Calculated properties

compound & space group & functional & result \\
\hline
BaCuZn4 & C2/m & r²SCAN & Ba 5d contribution to N(E$_F$) in states per eV per Ba atom 0.92; Cu 3d contribution to N(E$_F$) in states per eV per Cu atom 0.081; Zn 3d contribution to N(E$_F$) in states per eV per Zn atom 0.007 \\
zinc palladium rhodium oxide (ZnPdRh$_2$O$_6$) & Cmmm & r²SCAN & Zn 3d contribution to N(E$_F$) in states per eV per Zn atom 0.027; Pd 4d contribution to N(E$_F$) in states per eV per Pd atom 0.50; Rh 4d contribution to N(E$_F$) in states per eV per Rh atom 1.20; O 2p contribution to N(E$_F$) in states per eV per O atom 0.32 \\